Computed values

harmonic transition-state theory on RPBE//rev-vdW-DF2 gives conversion of adsorbed amidine HMe-amd to adsorbed amidinate Me-amd plus adsorbed H on CoSi2(110), Co/Si-terminated (HMe-amd: N,N'-dimethylacetamidine, Me-amd: N,N'-dimethylacetamidinate) a 200 °C forward rate constant, log10(k/s⁻¹) of 8.3, a 300 °C forward rate constant, log10(k/s⁻¹) of 9.2, a 400 °C forward rate constant, log10(k/s⁻¹) of 9.9, a log10 of the reverse rate constant in s⁻¹ at 300 °C, per site at unit coverages of 4.7 and a reactive sticking coefficient at 300 °C (log10) of -6.7.

rev-vdW-DF2 gives Ir(CH2CHCH2) on the (111) surface of iridium precovered with 5.8 nitrogen atoms per nm² (surface cell area 1.03 nm²) (remark: this method missed its lab check on clean surfaces) a reaction energy of formation from solid iridium, gaseous CH4 and gaseous H2 of 3.24 eV and a ΔΔE_ads vs. clean surface (positive = weaker binding) of 0.36 eV.

HSE06 on r2SCAN geometries predicts that an O atom (bonded to 4 In; 2.85 Å from the defect) at an O vacancy holding one H (charge +1; as H on metal; the missing O was bonded to 4 In; nearest metals In at 2.0 Å, In at 2.4 Å, In at 2.5 Å, In at 2.6 Å and In at 3.4 Å) in glassy In2O3 (remark: such values missed their lab check; a learned potential made the glass) has a ¹⁷O NMR quadrupolar coupling parameter C_Q of -1.86 MHz.

r2SCAN on HSE06 geometries gives the Ti_{Ga} defect in β-Ga2O3 (charge 0, spin 1/2, on the Ga site with 6 O at a mean 2.00 Å, about Cs symmetry, nucleus: Ga with 4 O at 1.82 to 1.86 Å, 3.32 Å from the atom with the most spin, mean of 2 alike) a CQ(⁶⁹Ga) of 14.2 MHz and a site spin magnetisation (Voronoi-cell integration) of 0.003 electrons.

HSE06 predicts that As_{Ge}-V_{Ge} in diamond-cubic Ge (Fd-3m) (total spin moment of 1 μB in the -2 charge state and 0 μB in the -3 charge state) (remark: less sure for a partly filled level; from an extrapolated curve; such barriers missed their lab check, and real ones can be far lower) has a classical hole capture barrier at charge -3 from the configuration coordinate diagram of 1.90 eV.

r²SCAN gives an O vacancy in the near-interface region of crystalline monoclinic ZrO2(001) on amorphous SiO2 (z = 0.6 Å into a-SiO2 (z = 0 at interface 2), bonding neighbors: 1 Si, 1 Zr) (remark: one site in one model; the same calculation in HSE06 missed its lab check) an effective correlation energy U_eff at charge state 0 of 1.60 eV.

collision-limit rate theory on r2SCAN-D4//ωB97X-D3(BJ) predicts that the gas-phase protolysis In(OH)2F + H2O → In(OH)3 + HF (remark: the same calculation in ωB97M-V missed its lab check on rates; no saddle was found, and the real rate may be far lower) has an upper limit to log₁₀ k at 100 °C (high-pressure limit, k in cm³ molecule⁻¹ s⁻¹) of -14.6, an upper limit to log₁₀ k at 200 °C (high-pressure limit, k in cm³ molecule⁻¹ s⁻¹) of -13.5, an upper limit to log₁₀ k at 300 °C (high-pressure limit, k in cm³ molecule⁻¹ s⁻¹) of -12.8 and an upper limit to log₁₀ k at 400 °C (high-pressure limit, k in cm³ molecule⁻¹ s⁻¹) of -12.3.

r2SCAN+rVV10 predicts that a 3-atom Mn cluster on Ru(0001), with a quarter layer of O in hcp hollows (2×2) (lowest form found, unreacted with the surface) (remark: this method missed its lab check; rests on an intact structure that is metastable against reacting with the surface; the slab's magnetism may be an artefact) has an Eb/n relative to isolated adatoms (positive = attractive) of 0.23 eV, an E_detach (one atom to an isolated adatom) of 0.34 eV and an Eb = (E_slab + n E_atom − E_cluster/slab)/n of 3.46 eV.

r2SCAN-D4//ωB97X-D3(BJ) gives the product complex of the gas-phase ligand exchange Al(CH3CH(CH3)O)(CH3)2 + GeH4 → AlH(CH3)2 + GeH3OCH(CH3)2 (singlet) (remark: not checked against measurements) a 298 K enthalpy referenced to the isolated reactants of 22.7 kJ mol⁻¹.

LAK on r2SCAN geometries predicts that an O atom (bonded to 4 Zn; 3.11 Å from the defect) at an O vacancy with one H 3.4 Å away (charge -1; as H on metal; the missing O was bonded to 1 Ga and 2 Zn; the metals nearest to the vacant site are Zn at 1.6 Å, Zn at 1.7 Å, Zn at 2.1 Å, Zn at 2.2 Å and Zn at 3.3 Å) in amorphous In-Ga-Zn-O (In:Ga:Zn = 1:1:4) (remark: such values missed their lab check; a learned potential made the glass; it may ionize in a larger cell; metals trap two of the electrons, and in HSE06 such forms are almost never as stable as charge +1; includes a lasting rearrangement of the glass) has a ¹⁷O NMR quadrupolar coupling parameter C_Q of 3.12 MHz.

rev-vdW-DF2//r2SCAN+rVV10 predicts that the removal of one surface atom as RhCl3(g) on bare Rh(111) following chlorine adsorption, 4.0 × 10¹⁴ cm⁻² Cl added (0.75 nm² surface cell) (remark: not checked against measurements; an upper bound; its electronic state is in doubt; r2SCAN+rVV10's magnetism here may be an artefact) has a removal energy at the easiest site found, with any ligands taken from the surface of 7.81 eV.

r2SCAN+rVV10 predicts that the reaction La(dmae)* + Cl* + Hdmae(g) → La(dmae)2* + HCl(g) (dmae = 2-dimethylaminoethoxide) at a top La atom (originally bonded to 8 Cl) on LaCl3(10-10) (1.96 nm² surface cell) (remark: not checked against measurements) has a reaction energy of the ligand's uptake of 0.02 eV.

r2SCAN with HSE06 band edges gives the Ta_{Al} defect in cubic ordered In0.25Al0.75P (P-43m) (ordered alloy, at the chemical-potential limit that minimizes the defect formation energy, μ_Ta = -1.29 eV and μ_Al = -0.74 eV referenced to the elements) (remark: not checked against measurements) an E_form at the VBM (q = +2) of 0.94 eV, an E_form at the VBM (q = +1) of 1.64 eV, an E_form at the VBM (q = 0) of 3.01 eV, an E_form at the VBM (q = -1) of 5.49 eV, an E_form at the VBM (q = -2) of 8.48 eV and a midgap formation energy of 2.84 eV.

optB86b-vdW on r2SCAN geometries gives vacancy-mediated migration of Cr in cubic RuTi (Pm-3m) (Ti-substitutional, in a pair with V_Ti, rich limits at Δμi = 0 or zero vacancy formation energy, whichever is reached first, without other compounds) (remark: the same calculation in r2SCAN missed its lab check; an upper bound; diffusion in real samples may be far faster) an activation energy for diffusion including vacancy formation in the ruthenium-rich limit of 4.47 eV and an activation energy for diffusion including vacancy formation in the titanium-rich limit of 6.00 eV.

HSE06 ΔSCF on r2SCAN geometries gives an In atom (with a share of the trapped electrons; neighbours O at 2.12, 2.18, 2.30 and 2.52 Å; nearest metal Zn at 3.11 Å; 3.77 Å from the defect) at interstitial H (charge -1; as a hydroxyl; nearest metals Zn at 2.5 Å, Zn at 2.8 Å, In at 2.8 Å, In at 2.8 Å and Zn at 2.8 Å) in amorphous In-Ga-Zn-O (In:Ga:Zn = 5:1:3) (remark: not checked against measurements; a learned potential made the glass; it may ionize in a larger cell; metals trap two of the electrons, and in HSE06 such forms are almost never as stable as charge +1; includes a lasting rearrangement of the glass; without the cell's charged background, about 0.2 eV higher per unit of positive charge) a ΔBE(In 3d) relative to the In mean in the defect-free film of -1.10 eV.

transition-state theory with Eckart tunneling on ωB97M-V//ωB97X-D3(BJ) gives the gas-phase protolysis TiCpCl3 + N2H4 → Ti(NH2NH)Cl3 + CpH (remark: this method missed its lab check on rates) a log10(k∞/cm³ molecule⁻¹ s⁻¹) at 100 °C of -29.2, a log10(k∞/cm³ molecule⁻¹ s⁻¹) at 200 °C of -26.4, a log10(k∞/cm³ molecule⁻¹ s⁻¹) at 300 °C of -24.5 and a log10(k∞/cm³ molecule⁻¹ s⁻¹) at 400 °C of -23.1.

RPBE gives a zinc adatom on silver (100) (remark: the same calculation in r2SCAN+rVV10 missed its lab check on barriers) an adatom migration barrier for hopping in the most favourable direction of 0.219 eV and an Ea (exchange mechanism, adatom with surface atom) of 0.323 eV.

DD-RSH-CAM predicts that Fe on Li's site in ferroelectric LiNbO3 (R3c) (remark: this charge state isn't settled) has a shortest Fe–O separation, defect charge +1 of 2.09 Å, a Fe displacement from the ideal lattice site, charge state +1 of 0.08 Å, a shortest Fe–O separation, defect charge 0 of 2.07 Å, a Fe displacement from the ideal lattice site, charge state 0 of 0.09 Å, a shortest Fe–O separation, defect charge -1 of 2.05 Å and a Fe displacement from the ideal lattice site, charge state -1 of 0.13 Å.

r2SCAN+rVV10//rev-vdW-DF2 predicts that the reaction Cu(CH3N(CH2)CH2CH(CH3)O)(dmap)* → Cu(dmap)* + CH3N(CH2)CH2CH(CH3)O* on Al/Cu-terminated θ-CuAl2(101) (dmap: 1-dimethylamino-2-propoxide) (remark: the same calculation in rev-vdW-DF2 missed its lab check; the surface itself rearranges; no saddle was found on the path; the top lies below the separated reactants or products) has an E_max(proposed path) − E(adsorbed reactant) of -0.14 eV.

PBE0-D3(BJ)/SMD//B3LYP-D4 gives the splitting in aqueous solution, by the F⁻ anion with the NH4⁺ cation, of the Si–N bond in the Si(NHSiH3)2(NH2)-NHSiH3 cluster used to model silicon nitride (3 additional explicit water molecules, 1 M preassociated etchant, associative pathway) (remark: this method missed its lab check) a Gibbs free energy of the fourth transition state (Si-N bond cleavage) relative to the separated reactants at 25 °C of 33.1 kJ mol⁻¹ and a Gibbs free energy of the product complex relative to the separated reactants at 25 °C of -29.7 kJ mol⁻¹.

DD-PBE0 predicts that an interstitial O2 molecule in amorphous In-Ga oxide (In:Ga = 2:1) (at a site beside a void where it rests at charge 0 as a triplet O2 molecule, with O bonded to In at 2.33 Å, In at 2.52 Å, and O bonded to In at 2.64 Å, In at 2.65 Å, Fermi level at the conduction band minimum, against O2 gas) (remark: a learned potential made the glass; not checked against measurements, and a related check on crystals missed; without dispersion; one site in one model) has a formation energy in charge state -1 of 0.77 eV and a formation energy in charge state -2 of -0.39 eV.

LC-ωPBE-D3(BJ)/SMD//B3LYP-D4 predicts that the cleavage of the Al–N bond by HF in water for the Al(NH2)2(NH3)-NHAl(NH2)2(NH3) cluster model of AlN (3 extra explicit H2O, [etchant] = 1 M, incoming ligand coordinates to the metal first) (remark: this method missed its lab check; the change with temperature is unreliable; the metal has fewer neighbors than in many solids, so may react far more easily than its film; the metal may hold too few waters; ωB97M-V's barriers on metals are below measured ones; forms with a further bridge, which can be much lower, were left out) has a log10 k (Eyring, per bond, k in s⁻¹, 80 °C, 1 M etchant) of 5.5.

r2SCAN+rVV10 predicts that the etch step (*Si)3Si(OH) + H2O2(g) → (*Si)2Si(OH)2 + *Si(OH) (H2O2 breaking the Si-Si back bond) on Si(111), with one H on each top Si atom (1.15 nm² cell) has a change in supercell dipole along the outward surface normal, from the pre-reaction surface to the post-reaction surface free of gaseous products of -0.08 e Å.

LDA gives polar Pca2₁ ZrO2 with cation-site fractions of 6.25% Ca and 6.25% Mo (zero stress, single Zr28Ca2Mo2O64 SQS, single domain, axis 1 ∥ long axis, axis 3 ∥ P (fluorite reference)) (remark: not checked against measurements) a d33,f of a substrate-clamped film along the c axis of -5.73 pm/V.